First-principles data

La$_{2}$NCl [R$\bar{3}$m, #166]; r²SCAN (remark: doubtful: two programs disagree under PBEsol); ρλ along the c-axis: 187.1 10⁻¹⁶ Ω m²
BaNiSn2Ge [I4mm]; r²SCAN; ρλ along the c-axis: 23.81 10⁻¹⁶ Ω m²
ordered Mg$_{0.5}$Cd$_{0.5}$ [P4/mmm, #123], keeping the PdCd lattice; PBEsol; ρλ along the c-axis: 7.494 10⁻¹⁶ Ω m²
lanthanum copper germanide LaCu$_{2}$Ge$_{2}$ [I4/mmm, #139]; r²SCAN; ρλ along the c-axis: 13.51 10⁻¹⁶ Ω m²
BaAg2PtAu [I4mm], on the lattice of BaMg2PtAu; PBEsol; ρλ along the c-axis: 14.12 10⁻¹⁶ Ω m²
gold silver indium antimonide Au$_{2}$AgInSb [P3m1, #156]; PBEsol; ρλ along the c-axis: 14.05 10⁻¹⁶ Ω m²
KRuO3 [P4/mmm]; PBEsol; ρλ along the c-axis: 7.619 10⁻¹⁶ Ω m²
CaHfNbIr2 [I-4m2], on the lattice of CaTiNbIr2; r²SCAN; ρλ along the c-axis: 15.43 10⁻¹⁶ Ω m²